Simulation summary

At the a photodiode's simulation (drift-diffusion, with HSE06's gap and AMSET on r2SCAN's bands) level, LiAlSi2N4 (space group Pc) (wavelength: 193, thickness: 2000, diameter: 80, bias: 5, gap: HSE06, bands: semilocal) shows a bandwidth (BW) as a photodiode of 6.23 GHz, a quantum efficiency at a wavelength of 193 nm of 1 %, a η × f_3dB of 0.07 GHz and a saturation photocurrent density of 906.8 A/cm².